Q: What does DD-PBE0 on HSE06 geometries give for the Mg–Zn complex (Mg(Al)–Zn(Al)) in α-Al₂O₃ (charge 0, spin 1, about C1 symmetry, nucleus: Mg with 6 O at 1.93 to 2.07 Å, part of the defect, 1.99 Å from the atom with the most spin) (remark: the isotropic part lacks core polarization)?
A: The isotropic hyperfine constant a(²⁵Mg) is 1.92 MHz and the anisotropic ²⁵Mg hyperfine coupling constant b (A∥ = a + 2b) is 0.14 MHz.

Q: What does PBEsol on HSE06 geometries give for Mg on Si's site next to P on Si's site in β-Si3N4 [P63/m] (charge 0, spin 1/2, about C1 symmetry, nucleus: Mg with 4 N at 1.92 to 2.00 Å, part of the defect, 2.0 Å from the atom with the most spin) (remark: the isotropic part lacks core polarization)?
A: The isotropic hyperfine constant a(²⁵Mg) is 2.20 MHz and the anisotropic ²⁵Mg hyperfine coupling constant b (A∥ = a + 2b) is -0.14 MHz.

Q: What does DD-PBE0 on HSE06 geometries give for Mg on Si's site next to Mg on Si's site in α-quartz SiO2 [P3221] (charge -1, spin 1/2, about C1 symmetry, nucleus: Mg with 4 O at 1.84 to 2.20 Å, part of the defect, 4.64 Å from the atom with the most spin) (remark: the isotropic part lacks core polarization)?
A: The isotropic hyperfine constant a(²⁵Mg) is 0.00 MHz and the anisotropic ²⁵Mg hyperfine coupling constant b (A∥ = a + 2b) is -0.04 MHz.

Task: estimate the r2SCAN on HSE06 geometries result for the Ga–vacancy complex (Ga(Mg)–V(O)) in MgO (charge 0, spin 1/2, about C4v symmetry, nucleus: Mg with 5 O at 2.06 to 2.11 Å, 2.86 Å from the atom with the most spin, mean of 4 alike) (remark: the isotropic part lacks core polarization).
Answer: isotropic hyperfine constant a(²⁵Mg) -6.42 MHz and anisotropic ²⁵Mg hyperfine coupling constant b (A∥ = a + 2b) -0.84 MHz

Q: What does HSE06 hybrid DFT give for the Mg–W complex (Mg(Zn)–W(In)) in GaInO₄Zn [P2/m, monoclinic] (Ga and Zn ordered in rows, charge +2, spin 1/2, on the In site with 6 O at a mean 2.19 Å, about C1 symmetry, nucleus: Mg with 5 O at 1.95 to 2.18 Å, part of the defect, 3.6 Å from the atom with the most spin) (remark: sensitive to the k-mesh; the isotropic part lacks core polarization)?
A: The isotropic hyperfine constant a(²⁵Mg) is -0.15 MHz and the anisotropic ²⁵Mg hyperfine coupling constant b (A∥ = a + 2b) is -0.09 MHz.

Task: estimate the PBEsol on HSE06 geometries result for the C–Mg complex (C(O)–Mg(Hf)) in o-HfO₂ [Pca2₁, orthorhombic] (charge +1, spin 1/2, on the O site with 3 Hf at a mean 2.10 Å, about C1 symmetry, nucleus: Mg with 6 O at 1.96 to 2.34 Å and 1 C at 2.22 Å, part of the defect, 2.22 Å from the atom with the most spin) (remark: the electron may be partly the host's own; the isotropic part lacks core polarization).
Answer: isotropic hyperfine constant a(²⁵Mg) -0.44 MHz and anisotropic ²⁵Mg hyperfine coupling constant b (A∥ = a + 2b) -0.62 MHz

Q: What does DD-PBE0 on HSE06 geometries give for the Mg–Mn complex (Mg(Ga)–Mn(Ga)) in GaN (charge -1, spin 2, about Cs symmetry, nucleus: Mg with 4 N at 2.03 to 2.09 Å, part of the defect, 3.13 Å from the atom with the most spin) (remark: the isotropic part lacks core polarization)?
A: The isotropic hyperfine constant a(²⁵Mg) is -0.44 MHz and the anisotropic ²⁵Mg hyperfine coupling constant b (A∥ = a + 2b) is -0.15 MHz.

Task: estimate the PBEsol on HSE06 geometries result for the Mg–vacancy complex (Mg(Al)–V(Al)) in AlN (charge 0, spin 1, about Cs symmetry, nucleus: Mg with 4 N at 2.01 to 2.06 Å, part of the defect, 3.11 Å from the atom with the most spin) (remark: the ground state is unsure; may be spin-contaminated; the isotropic part lacks core polarization).
Answer: isotropic hyperfine constant a(²⁵Mg) -1.45 MHz and anisotropic ²⁵Mg hyperfine coupling constant b (A∥ = a + 2b) 0.18 MHz